r²SCAN gives ScRuRhGe (F-43m) an average QTAIM charge of Sc of 1.51 e, an average QTAIM charge of Ru of -0.73 e, an average QTAIM charge of Rh of -0.84 e and an average QTAIM charge of Ge of 0.06 e.
r²SCAN predicts that CaAsP (Cc) has an average QTAIM charge of Ca of 1.42 e, an average QTAIM charge of As of -0.58 e and an average QTAIM charge of P of -0.84 e.
r²SCAN predicts that HfFeRhGa (F-43m) has an average QTAIM charge of Hf of 1.56 e, an average QTAIM charge of Fe of -0.39 e, an average QTAIM charge of Rh of -1.29 e and an average QTAIM charge of Ga of 0.11 e.
r²SCAN+rVV10 predicts that FrSH (I4/m) has an average QTAIM charge of Fr of 0.82 e, an average QTAIM charge of H of -0.07 e and an average QTAIM charge of S of -0.75 e.
r²SCAN gives Mn3Ni4Ga (I4/mmm) an average QTAIM charge of Mn of 0.61 e, an average QTAIM charge of Ni of -0.51 e and an average QTAIM charge of Ga of 0.20 e.
r²SCAN predicts that Y2Ir4Ga3Sn (P-4m2) has an average QTAIM charge of Y of 1.87 e, an average QTAIM charge of Ir of -1.41 e, an average QTAIM charge of Ga of 0.42 e and an average QTAIM charge of Sn of 0.64 e.
r²SCAN predicts that CaIr2O6 (P-31m) has an average QTAIM charge of Ca of 1.67 e, an average QTAIM charge of Ir of 2.04 e and an average QTAIM charge of O of -0.96 e.
r²SCAN+rVV10 gives Sr2AgN (R3m) an average QTAIM charge of Sr of 1.36 e, an average QTAIM charge of Ag of -0.78 e and an average QTAIM charge of N of -1.94 e.
r²SCAN+U gives CsBaFe3F12 (C2/c) an average QTAIM charge of Cs of 0.95 e, an average QTAIM charge of Ba of 1.77 e, an average QTAIM charge of Fe of 2.15 e and an average QTAIM charge of F of -0.76 e.
r²SCAN gives NaSi (C2/c) an average QTAIM charge of Na of 0.82 e and an average QTAIM charge of Si of -0.82 e.
r²SCAN gives SrCr2O7 (P4_2/nmc) an average QTAIM charge of Sr of 1.73 e, an average QTAIM charge of Cr of 2.20 e and an average QTAIM charge of O of -0.88 e.
r²SCAN gives AgGeNbO5 (C2/c) an average QTAIM charge of Ag of 0.74 e, an average QTAIM charge of Ge of 2.50 e, an average QTAIM charge of Nb of 2.96 e and an average QTAIM charge of O of -1.24 e.
r²SCAN gives YScZr2P4 (P2/m) an average QTAIM charge of Y of 1.76 e, an average QTAIM charge of Sc of 1.68 e, an average QTAIM charge of Zr of 1.82 e and an average QTAIM charge of P of -1.77 e.
r²SCAN predicts that NbSbO4 (P-1) has an average QTAIM charge of Nb of 2.84 e, an average QTAIM charge of Sb of 2.03 e and an average QTAIM charge of O of -1.22 e.
r²SCAN+rVV10 predicts that Rb3SrCe2S6 (C2/m) has an average QTAIM charge of Rb of 0.80 e, an average QTAIM charge of Sr of 1.52 e, an average QTAIM charge of Ce of 1.96 e and an average QTAIM charge of S of -1.31 e.
r²SCAN predicts that Y2RhGa3 (P63/mmc) has an average QTAIM charge of Y of 1.50 e, an average QTAIM charge of Rh of -1.37 e and an average QTAIM charge of Ga of -0.55 e.